Simulation summary

r²SCAN run on Mo (molybdenum) [Im-3m], ordered alloy with Mn substituting for 1 of 16 Mo atoms, neutral Mo15Mn cell of symmetry Pm-3m, in tension along [100], other stresses relaxed finished: stored elastic energy at 13.4% elongation = 222.6 meV per atom, stored elastic energy at 15% elongation = 263.4 meV per atom, stored elastic energy at 17.5% elongation = 321.9 meV per atom
r²SCAN run on Ga₂O₃ (gallium sesquioxide) [C2/m], β-gallia-type structure, axes b < c < a, β = 104°, in compression along [001], other stresses relaxed finished: E_strain at 0.8% compressive strain = 0.5 meV per atom, E_strain at 2% compressive strain = 3.2 meV per atom, E_strain at 4% compressive strain = 12.9 meV per atom, E_strain at 6% compressive strain = 29.5 meV per atom, E_strain at 8% compressive strain = 53.3 meV per atom, E_strain at 10% compressive strain = 84.9 meV per atom
r²SCAN run on Re (rhenium) [P6₃/mmc], in tension along [0001], other stresses relaxed (remark: in r2SCAN the structure is unstable, or nearly so, even before it's strained) finished: stored elastic energy at 1% elongation = 2.7 meV per atom, stored elastic energy at 2.5% elongation = 16.5 meV per atom, stored elastic energy at 5% elongation = 64.0 meV per atom, stored elastic energy at 7.5% elongation = 136.6 meV per atom, stored elastic energy at 10% elongation = 229.2 meV per atom, stored elastic energy at 12.5% elongation = 334.2 meV per atom
r²SCAN run on Cu (copper) [Fm-3m], ordered alloy with Ir substituting for 1 of 16 Cu atoms, neutral Cu15Ir cell of symmetry Im-3m, in tension along [110], other stresses relaxed finished: stored elastic energy at 8.8% elongation = 25.2 meV per atom, stored elastic energy at 10% elongation = 29.6 meV per atom
r²SCAN run on AlAs [F-43m], in shear on (111) along [-1-12], other stresses relaxed finished: strain energy at 21% shear strain = 134.9 meV per atom, strain energy at 24.5% shear strain = 186.3 meV per atom, strain energy at 28% shear strain = 244.8 meV per atom
r²SCAN run on Ni₂Al₃ [P-3m1], D513 structure, in tension along [10-10], other stresses relaxed finished: stored elastic energy at 1% elongation = 1.0 meV per atom, stored elastic energy at 2.5% elongation = 5.9 meV per atom, stored elastic energy at 5% elongation = 22.1 meV per atom, stored elastic energy at 7.5% elongation = 46.6 meV per atom, stored elastic energy at 10% elongation = 77.3 meV per atom, stored elastic energy at 12.5% elongation = 112.3 meV per atom
r²SCAN run on Ge (germanium) [Fd-3m], ordered alloy with B substituting for 1 of 16 Ge atoms, neutral Ge15B cell of symmetry F-43m, in shear on (111) along [11-2], other stresses relaxed finished: strain energy at 21% shear strain = 108.3 meV per atom, strain energy at 24.5% shear strain = 141.0 meV per atom, strain energy at 26% shear strain = 155.8 meV per atom, strain energy at 28% shear strain = 174.5 meV per atom, strain energy at 31.5% shear strain = 207.8 meV per atom, strain energy at 35% shear strain = 240.7 meV per atom
r²SCAN run on W (wolfram) [Pm-3n], A15 structure, in shear on (001) along [110], other stresses relaxed (remark: the structure may change to another form before the highest stress; past the first instability in r2SCAN) finished: strain energy at 45.5% shear strain = 777.5 meV per atom
r²SCAN run on TiAl₃ (titanium trialuminide) [I4/mmm], D022 structure, in tension along [001], other stresses relaxed finished: stored elastic energy at 1% elongation = 1.1 meV per atom, stored elastic energy at 2.5% elongation = 6.6 meV per atom, stored elastic energy at 5% elongation = 25.5 meV per atom, stored elastic energy at 7.5% elongation = 55.2 meV per atom, stored elastic energy at 10% elongation = 93.9 meV per atom, stored elastic energy at 12.5% elongation = 140.2 meV per atom
r²SCAN run on ZrN (zirconium(III) nitride) [Fm-3m], in shear on (111) along [-1-12], other stresses relaxed finished: strain energy at 1.4% shear strain = 1.3 meV per atom, strain energy at 3.5% shear strain = 7.8 meV per atom, strain energy at 7% shear strain = 31.1 meV per atom, strain energy at 10.5% shear strain = 69.5 meV per atom, strain energy at 14% shear strain = 120.9 meV per atom, strain energy at 17.5% shear strain = 182.1 meV per atom
GGA-PBEsol run on Co [P63/mmc], in uniaxial strain normal to (0001), lateral lattice held (remark: past the first instability in PBEsol) finished: stored elastic energy at 30% elongation = 625.9 meV per atom
r²SCAN run on Ti₅Si₃ (pentatitanium trisilicide) [P6₃/mcm], Mn5Si3-type structure, in shear on (01-10) along [0001], other stresses relaxed finished: strain energy at 21% shear strain = 195.1 meV per atom, strain energy at 22.8% shear strain = 224.2 meV per atom, strain energy at 24.5% shear strain = 254.0 meV per atom, strain energy at 25.4% shear strain = 268.5 meV per atom, strain energy at 26.2% shear strain = 282.3 meV per atom, strain energy at 28% shear strain = 308.3 meV per atom
r²SCAN run on ScN [Fm-3m], in tension along [111], other stresses relaxed (remark: past the first instability in r2SCAN) finished: stored elastic energy at 10% elongation = 144.0 meV per atom, stored elastic energy at 12.5% elongation = 221.9 meV per atom, stored elastic energy at 15% elongation = 314.2 meV per atom, stored elastic energy at 17.5% elongation = 419.8 meV per atom, stored elastic energy at 20% elongation = 537.3 meV per atom, stored elastic energy at 22.5% elongation = 665.2 meV per atom
r²SCAN run on IrAl₃ [P6₃/mmc], Na3As-type structure, in tension along [2-1-10], other stresses relaxed (remark: past the first instability in r2SCAN) finished: stored elastic energy at 20% elongation = 257.0 meV per atom, stored elastic energy at 22.5% elongation = 307.6 meV per atom, stored elastic energy at 25% elongation = 357.5 meV per atom, stored elastic energy at 27.5% elongation = 406.6 meV per atom
r²SCAN run on Ni3Sn4 [C2/m], Ni3Sn4-type structure, axes b < c < a, β = 105°, in shear on (100) along [010], other stresses relaxed finished: strain energy at 21% shear strain = 118.4 meV per atom, strain energy at 24.5% shear strain = 154.4 meV per atom, strain energy at 26.2% shear strain = 172.9 meV per atom, strain energy at 28% shear strain = 191.4 meV per atom
r²SCAN run on Ru (elemental ruthenium) [P6₃/mmc], ordered alloy with Zr substituting for 1 of 16 Ru atoms, neutral Ru15Zr cell of symmetry P-6m2, in tension along [0001], other stresses relaxed (remark: run without spin, though a magnetic state lies lower at the highest stress) finished: stored elastic energy at 11.2% elongation = 199.9 meV per atom, stored elastic energy at 12.5% elongation = 234.4 meV per atom, stored elastic energy at 15% elongation = 300.7 meV per atom
r²SCAN run on NbAl3 [I4/mmm], D022 structure, in hydrostatic tension finished: strain energy at 0.8% mean linear strain = 3.8 meV per atom, strain energy at 2% mean linear strain = 22.9 meV per atom, strain energy at 4% mean linear strain = 86.0 meV per atom, strain energy at 6% mean linear strain = 182.1 meV per atom, strain energy at 8% mean linear strain = 305.1 meV per atom, strain energy at 10% mean linear strain = 449.5 meV per atom
r²SCAN run on RhAl (rhodium aluminide) [Pm-3m], in shear on (110) along [001], other stresses relaxed (remark: past the first instability in r2SCAN) finished: strain energy at 21% shear strain = 179.3 meV per atom, strain energy at 24.5% shear strain = 228.6 meV per atom, strain energy at 28% shear strain = 278.8 meV per atom, strain energy at 31.5% shear strain = 328.5 meV per atom, strain energy at 35% shear strain = 376.9 meV per atom
r²SCAN run on CuI (copper monoiodide) [F-43m], in tension along [100], other stresses relaxed finished: stored elastic energy at 15% elongation = 53.2 meV per atom, stored elastic energy at 17.5% elongation = 72.8 meV per atom, stored elastic energy at 20% elongation = 95.5 meV per atom, stored elastic energy at 22.5% elongation = 121.1 meV per atom, stored elastic energy at 25% elongation = 149.6 meV per atom, stored elastic energy at 27.5% elongation = 180.7 meV per atom
r²SCAN run on NiSi₂ (nickel disilicide) [Fm-3m], fluorite-type structure, in shear on (001) along [110], other stresses relaxed finished: strain energy at 1.4% shear strain = 0.8 meV per atom, strain energy at 3.5% shear strain = 4.9 meV per atom, strain energy at 7% shear strain = 18.0 meV per atom, strain energy at 10.5% shear strain = 38.0 meV per atom, strain energy at 14% shear strain = 63.6 meV per atom, strain energy at 17.5% shear strain = 95.0 meV per atom
r²SCAN run on Ni₃Si (trinickel silicide) [Pm-3m], L12 structure, in tension along [100], other stresses relaxed (remark: run without spin, though a magnetic state lies lower at the highest stress; past the first instability in r2SCAN) finished: stored elastic energy at 35% elongation = 647.6 meV per atom
r²SCAN run on CoAl [Pm-3m], in shear on (112) along [-1-11], other stresses relaxed finished: strain energy at 21% shear strain = 122.7 meV per atom, strain energy at 24.5% shear strain = 155.8 meV per atom, strain energy at 28% shear strain = 189.2 meV per atom, strain energy at 31.5% shear strain = 222.9 meV per atom, strain energy at 35% shear strain = 256.4 meV per atom
r²SCAN run on BaF₂ (barium difluoride) [Fm-3m], fluorite-type structure, in shear on (111) along [11-2], other stresses relaxed (remark: past the first instability in r2SCAN) finished: strain energy at 28% shear strain = 125.1 meV per atom, strain energy at 31.5% shear strain = 158.7 meV per atom, strain energy at 35% shear strain = 197.7 meV per atom
r²SCAN run on Pd₂Al₃ [P-3m1], D513 structure, in tension along [2-1-10], other stresses relaxed (remark: past the first instability in r2SCAN) finished: stored elastic energy at 15% elongation = 165.7 meV per atom, stored elastic energy at 17.5% elongation = 213.3 meV per atom, stored elastic energy at 20% elongation = 262.5 meV per atom, stored elastic energy at 22.5% elongation = 312.0 meV per atom, stored elastic energy at 25% elongation = 360.9 meV per atom, stored elastic energy at 27.5% elongation = 408.5 meV per atom